Within r²SCAN, Pd₃Sn₂As (Cmc2₁) is found to have an interband ε2 (3 eV) of 14 and an interband ε2 (5 eV) of 6.9.